Calculated properties

Compound, Symmetry, System, Method, Result
Mg6S5Se, "P3m1, #156", "arsenic dopant on a selenium site, 1 of 4 replaced", DFT-PBEsol, energy of substitution 2.81 eV
B20 RuGe, -, "(001) face, film thickness 4.9 Å", TPSS, electron work function 4.66 eV